Computed values

Calculations on the (110) surface of tetragonal Mg4MnTe4Se (space group I-4, No. 82) (terminated by half a plane of Mg over Te) with r²SCAN+rVV10 yield a surface energy averaged over both terminations of 0.64 J/m2, an energy of occupied surface states above the valence band maximum of 0.44 eV, a bulk CBM minus lowest unoccupied surface-state energy of 0.26 eV and an average of the principal surface stresses (mean of both faces, tension positive) of 0.4 N/m.
With HSE06, we obtain for interstitial F in zinc-blende SiGe (space group F-43m) (an ordered alloy) (remark: F_i can rearrange into a lower defect) a net spin moment at charge -1 of 0 μ_B.
With r²SCAN+rVV10, we obtain for the (110) surface of monoclinic BaGeSiS4 (space group P2_1/m, No. 11) (terminated by S over S and BaGe) a calculated energy gap at the surface of 2.76 eV.
With r²SCAN+rVV10 with HSE06 band edges, we obtain for Mg on In's site in InAl4Sb5 (space group Imm2) an acceptor level (0/1−) above E_v of 0.03 eV and an acceptor level (0/1−) below E_c of 1.57 eV.
With r²SCAN+rVV10, we obtain for monoclinic SrBi2O4 (space group C2/m, No. 12) an enthalpy of formation of -1.90 eV per atom.
With DD-RSH-CAM, we obtain for a vacant O site (Va(O)) in trigonal Ba3MgTa2O9 (space group P-3m1, No. 164) (6i site at (0.17, 0.83, 0.68)) (remark: further charges may be stable) a double donor level (2+/1+) above E_v of 4.24 eV, a double donor level (2+/1+) below E_c of 1.86 eV, a donor level (1+/0) above E_v of 5.01 eV and a donor level (1+/0) below E_c of 1.09 eV.
Calculations on the (-311) surface of triclinic Gd5Y11O24 (space group P1, No. 1) (terminated by 3 O over 3 O, 3 O, 3 O and Gd2Y4, from the bulk band edges) with r²SCAN yield an ionization energy of 5.94 eV.
Calculations on a vacant vanadium site (Va(V)) in scheelite LuVO4 with r²SCAN with HSE06 band edges (remark: further charges may be stable) yield a number of unpaired spins in charge state -5 of 0.00.
With DD-RSH-CAM, we obtain for interstitial H (H(i)) in triclinic CaSi2O5 a transition level (1+/1−) above E_v of 5.98 eV and a transition level (1+/1−) below E_c of 2.99 eV.
Calculations on Sb on the Ge site (Sb(Ge)) in triclinic ordered Ge0.1875Si0.8125 (space group P1, No. 1) (Wyckoff position 1a at (0.5, 0.82, 0.06), chemical potentials most favourable to the defect) with r²SCAN with HSE06 band edges (remark: further charges may be stable) yield a formation energy in the +1 charge state with the Fermi level at the valence band maximum of 0.13 eV and a formation energy in the 0 charge state with the Fermi level at the valence band maximum of 1.21 eV.
With r²SCAN+rVV10 with HSE06 band edges, we obtain for Sr on the Ag site (Sr(Ag)) in monoclinic AgMgGaSe3 (space group Cm, No. 8) (in the growth limit that most favours this defect) an E_form (E_F at midgap) of 1.63 eV.
With r²SCAN, we obtain for the (11-20) surface of rhombohedral Zn2ScSbO6 (space group R3, No. 146) (terminated by 2 O over O, from the bulk band edges) a CBM depth below vacuum of 4.12 eV.
Calculations on the (101) surface of tetragonal Cu4TiTe4 (space group I-42m, No. 121) (terminated by half a plane of Cu over Te) with r²SCAN yield a surface energy γ of 0.45 J/m2.
With r²SCAN, we obtain for the (001) surface of orthorhombic Ba2La2Co4O11 (space group Pmmm, No. 47) (terminated by Co2O3 over 2 O and, on the other side, terminated by 2 O over Ba) a surface energy averaged over both terminations of 1.03 J/m2 and an average of the principal surface stresses (mean of both faces, tension positive) of 1.1 N/m.
With RPA+ on HSE06's orbitals, we obtain for Va(C)-mediated O(C) diffusion in SiC (3C, doubly positive) (remark: r2SCAN's value in the smaller cell, where this and the later corrections are taken, differs from the larger cell's by 0.21 eV; this method missed its lab check) a migration energy for three-dimensional diffusion of 5.11 eV.
With r²SCAN, we obtain for the (01-12) surface of rhombohedral Ba7CaIr2O12 (space group R32, No. 155) (terminated by BaCa (out of Ba3Ca) over O and O) (remark: The ionisation energy lies outside the usual range, so it may be wrong) a workfunction of 2.32 eV.
Calculations on a vacant O site (Va(O)) in hexagonal BaGeTeO6 (space group P-6c2, No. 188) with r²SCAN with HSE06 band edges (remark: further charges may be stable) yield a number of unpaired spins in charge state +2 of 0.00, a number of unpaired spins in charge state +1 of 1 and a number of unpaired spins in charge state 0 of 0.00.
Calculations on the (10-14) surface of O3-type KCrO2 (terminated by O over KCr, from the bulk band edges) with r²SCAN+U yield an ionization energy of 2.98 eV.
With r²SCAN+rVV10, we obtain for the (10-11) surface of LaI (space group P63/mmc) (ending in half a plane of La over I) a direction-averaged surface stress (tensile positive) of 0.5 N/m.
With HSE06, we obtain for the (20-1) surface of Cu2MgIn2S5 (space group Cm) (ending in half a plane of Cu over S and In, from the bulk band edges) an ionization energy of 4.54 eV.
With r²SCAN+rVV10, we obtain for a statistically disordered mixed crystal of CuAl(Te0.104S0.896)2 (space group I-42d, No. 122) a mean first-shell distance R for Cu–Te pairs of 2.54 angstrom, a mean first-shell distance R for Cu–S pairs of 2.31 angstrom, a mean first-shell distance R for Al–Te pairs of 2.55 angstrom and a mean first-shell distance R for Al–S pairs of 2.27 angstrom.
Calculations on diffusion of interstitial Cl in Ga2O3 (β-phase, singly positive) with CCSD(T) embedded in RPA+ (remark: this method missed its lab check) yield an E_m along [0 1 0] of 0.32 eV.
Calculations on an O interstitial (O(i)) in A-La2O3 with HSE06 (remark: the host may rearrange around O_i(+2)) yield a metastable double donor level (2+/1+) above E_v of 1.11 eV and a metastable double donor level (2+/1+) below E_c of 4.19 eV.
Calculations on the (100) surface of Hg2SnS2Br2 (space group P21/c) (ending in Br over SnS) with r²SCAN+rVV10 yield a Br surface-atom displacement along the outward normal, referenced to the slab center of 0.06 angstrom.
Calculations on a Pt–In defect pair (Pt(Si)–In(Si)) in diamond cubic Si (space group Fd-3m, No. 227) with HSE06 yield an association energy (positive = bound) for In(Si)⁰ + Pt(Si)¹⁺ ⇌ (In(Si)-Pt(Si))¹⁺ of 1.27 eV, an association energy (positive = bound) for In(Si)¹⁻ + Pt(Si)¹⁺ ⇌ (In(Si)-Pt(Si))⁰ of 0.99 eV and an association energy (positive = bound) for In(Si)¹⁻ + Pt(Si)⁰ ⇌ (In(Si)-Pt(Si))¹⁻ of 0.67 eV.
With r²SCAN, we obtain for the (101) surface of tetragonal ScZrTi2As2 (space group I4mm, No. 107) (terminated by Ti over Zr) a workfunction of 3.22 eV.
With r²SCAN with HSE06 band edges, we obtain for S on F's site in rutile MgF2 (space group P42/mnm) (in the growth that favours it most) (remark: further charges may be stable) a formation energy in the +3 charge state with the Fermi level at the valence band maximum of -4.96 eV, a formation energy in the +1 charge state with the Fermi level at the valence band maximum of 0.33 eV, a formation energy in the 0 charge state with the Fermi level at the valence band maximum of 3.16 eV and a formation energy in the -1 charge state with the Fermi level at the valence band maximum of 8.86 eV.
With HSE06, we obtain for a vacant O site (Va(O)) in monoclinic NaBS2O8 (space group P2/c, No. 13) (Wyckoff position 4g (0.33, 0.34, 0.81)) (remark: further charges may be stable) a transition level (2+/0) above E_v of 2.08 eV and a transition level (2+/0) below E_c of 6.17 eV.
With HSE06, we obtain for a vacant Zn site (Va(Zn)) in tetragonal ordered Mg0.5Zn0.5S (space group P-4m2, No. 115) (remark: further charges may be stable) a transition level (2+/0) above E_v of 0.90 eV, a transition level (2+/0) below E_c of 2.91 eV, a transition level (0/2−) above E_v of 1.54 eV and a transition level (0/2−) below E_c of 2.27 eV.
With HSE06, we obtain for interstitial H (H(i)) in monoclinic LaV3O9 (space group P2_1/m, No. 11) a donor level (1+/0) above E_v of 2.09 eV and a donor level (1+/0) below E_c of 2.11 eV.
With HSE06, we obtain for N on the O site (N(O)) in monoclinic Pr2(HPO3)3·H2O (space group P2_1/c, No. 14) (at (0.34, 0.12, 0.8) on a 4e lattice site) (remark: 4f levels left out) a donor level (1+/0) above E_v of 2.34 eV, a donor level (1+/0) below E_c of 5.09 eV, an acceptor level (0/1−) above E_v of 3.35 eV and an acceptor level (0/1−) below E_c of 4.08 eV.
With r²SCAN+U, we obtain for the (0001) surface of trigonal Mn4B2S6O25 (space group P-3, No. 147) (terminated by Mn over 3 O) a Mn surface-atom displacement along the outward normal, referenced to the slab center of -0.71 angstrom.